Computed values

Within GGA-PBE, Ge3Sn (#8) (remark: doubtful) is found to have a G_VRH of 34.18 GPa, a VRH-averaged elastic modulus E of 83.74 GPa, a νH of 0.225, a Vickers hardness HV from an empirical formula of 5.162 GPa, a longitudinal wave velocity of the polycrystalline aggregate of 4.306 km/s and a polycrystalline transverse sound velocity of 2.565 km/s. Pd3Au2CuSn2 (#25) was studied in MACE-MPA-0 (machine-learned potential), where its G_VRH equals 20.24 GPa, its VRH-averaged elastic modulus E equals 57.35 GPa, its νH equals 0.417, its longitudinal wave velocity of the polycrystalline aggregate equals 3.396 km/s, its polycrystalline transverse sound velocity equals 1.283 km/s and its Debye temperature from elastic wave velocities equals 168.2 K.